Computed values

| Formula | Space group | System | Theory | Result |
|---|---|---|---|---|
| GdFeO3-type BiRhO₃ | - | - | r2SCAN meta-GGA | theoretical density 9.82 g/cc; cohesive energy of the solid 4.32 eV/atom |
| Ag1 Ba4 F4 Li1 Na2 Te4 | P4̄m2 | (210) slab | r2SCAN+rVV10 | E_surf 0.56 J/m² |